Calculated properties

Q: What does r²SCAN + transition-state theory give for interstitial H in amorphous In-Ga-O with an In/Ga atomic ratio of 1/2 (180-atom sample no. 6) (remark: a learned potential made the glass; not checked against measurements)?
A: The isotope ratio of diffusion coefficients DH/DD at T = 100 °C is 2.6, the isotope ratio of diffusion coefficients DH/DD at T = 200 °C is 1.9, the isotope ratio of diffusion coefficients DH/DD at T = 300 °C is 1.6 and the isotope ratio of diffusion coefficients DH/DD at T = 400 °C is 1.5.

Q: What does r²SCAN + transition-state theory give for interstitial H in amorphous InGaZnO4 of low density (5.24 g/cm³) (168-atom sample no. 4) (remark: a learned potential made the glass; not checked against measurements)?
A: The isotope ratio of diffusion coefficients DH/DD at T = 100 °C is 3.4, the isotope ratio of diffusion coefficients DH/DD at T = 200 °C is 2.8, the isotope ratio of diffusion coefficients DH/DD at T = 300 °C is 2.4 and the isotope ratio of diffusion coefficients DH/DD at T = 400 °C is 2.2.

Q: What does r²SCAN + transition-state theory give for interstitial H in amorphous Ga-Zn-O with an Ga/Zn atomic ratio of 2/1 (168-atom sample no. 6) (remark: a learned potential made the glass; not checked against measurements)?
A: The isotope ratio of diffusion coefficients DH/DD at T = 100 °C is 2.0, the isotope ratio of diffusion coefficients DH/DD at T = 200 °C is 1.9, the isotope ratio of diffusion coefficients DH/DD at T = 300 °C is 1.7 and the isotope ratio of diffusion coefficients DH/DD at T = 400 °C is 1.6.

Task: estimate the r²SCAN + transition-state theory result for H interstitial in amorphous In-Ga-Zn-O (In:Ga:Zn = 2:3:1) (174-atom sample no. 7) (remark: a learned potential made the glass; not checked against measurements).
Answer: isotope ratio of diffusion coefficients DH/DD at T = 100 °C 1.8, isotope ratio of diffusion coefficients DH/DD at T = 200 °C 1.6, isotope ratio of diffusion coefficients DH/DD at T = 300 °C 1.5 and isotope ratio of diffusion coefficients DH/DD at T = 400 °C 1.4

Task: estimate the r²SCAN + transition-state theory result for H interstitial in amorphous In-Ga-Zn-O (In:Ga:Zn = 5:1:6) (162-atom sample no. 1) (remark: a learned potential made the glass; not checked against measurements).
Answer: isotope ratio of diffusion coefficients DH/DD at T = 100 °C 2.7, isotope ratio of diffusion coefficients DH/DD at T = 200 °C 2.1, isotope ratio of diffusion coefficients DH/DD at T = 300 °C 1.8 and isotope ratio of diffusion coefficients DH/DD at T = 400 °C 1.7

Q: What does r²SCAN + transition-state theory give for H interstitial in amorphous In-Ga-Zn-O (In:Ga:Zn = 3:2:1) (174-atom sample no. 5) (remark: a learned potential made the glass; not checked against measurements)?
A: The isotope ratio of diffusion coefficients DH/DD at T = 100 °C is 2.5, the isotope ratio of diffusion coefficients DH/DD at T = 200 °C is 2.1, the isotope ratio of diffusion coefficients DH/DD at T = 300 °C is 1.9 and the isotope ratio of diffusion coefficients DH/DD at T = 400 °C is 1.8.

Task: estimate the r²SCAN + transition-state theory result for interstitial H in amorphous Ga2O3 (180-atom sample no. 4) (remark: a learned potential made the glass; not checked against measurements).
Answer: isotope ratio of diffusion coefficients DH/DD at T = 100 °C 2.0, isotope ratio of diffusion coefficients DH/DD at T = 200 °C 1.7, isotope ratio of diffusion coefficients DH/DD at T = 300 °C 1.6 and isotope ratio of diffusion coefficients DH/DD at T = 400 °C 1.6

Q: What does r²SCAN + transition-state theory give for interstitial H in amorphous Ga-Zn-O with an Ga/Zn atomic ratio of 1/2 (156-atom sample no. 2) (remark: a learned potential made the glass; not checked against measurements)?
A: The isotope ratio of diffusion coefficients DH/DD at T = 100 °C is 2.1, the isotope ratio of diffusion coefficients DH/DD at T = 200 °C is 1.8, the isotope ratio of diffusion coefficients DH/DD at T = 300 °C is 1.6 and the isotope ratio of diffusion coefficients DH/DD at T = 400 °C is 1.5.

Task: estimate the r²SCAN + transition-state theory result for interstitial H in amorphous In-Ga-Zn oxide (In:Ga:Zn = 2:1:1) (171-atom sample no. 1) (remark: a learned potential made the glass; not checked against measurements).
Answer: isotope ratio of diffusion coefficients DH/DD at T = 100 °C 1.9, isotope ratio of diffusion coefficients DH/DD at T = 200 °C 1.6, isotope ratio of diffusion coefficients DH/DD at T = 300 °C 1.5 and isotope ratio of diffusion coefficients DH/DD at T = 400 °C 1.4

Q: What does r²SCAN + transition-state theory give for interstitial H in amorphous In-Zn-O with an In/Zn atomic ratio of 5/1 (174-atom sample no. 4) (remark: a learned potential made the glass; not checked against measurements)?
A: The isotope ratio of diffusion coefficients DH/DD at T = 100 °C is 3.1, the isotope ratio of diffusion coefficients DH/DD at T = 200 °C is 2.4, the isotope ratio of diffusion coefficients DH/DD at T = 300 °C is 2.1 and the isotope ratio of diffusion coefficients DH/DD at T = 400 °C is 1.9.

Q: What does r²SCAN + transition-state theory give for H interstitial in amorphous In-Ga-Zn-O (In:Ga:Zn = 1:1:4) (156-atom sample no. 6) (remark: a learned potential made the glass; not checked against measurements)?
A: The isotope ratio of diffusion coefficients DH/DD at T = 100 °C is 1.3, the isotope ratio of diffusion coefficients DH/DD at T = 200 °C is 1.3, the isotope ratio of diffusion coefficients DH/DD at T = 300 °C is 1.3 and the isotope ratio of diffusion coefficients DH/DD at T = 400 °C is 1.3.

Task: estimate the r²SCAN + transition-state theory result for H interstitial in amorphous In-Ga-Zn-O (In:Ga:Zn = 2:1:3) (162-atom sample no. 2) (remark: a learned potential made the glass; not checked against measurements).
Answer: isotope ratio of diffusion coefficients DH/DD at T = 100 °C 1.4, isotope ratio of diffusion coefficients DH/DD at T = 200 °C 1.4, isotope ratio of diffusion coefficients DH/DD at T = 300 °C 1.4 and isotope ratio of diffusion coefficients DH/DD at T = 400 °C 1.4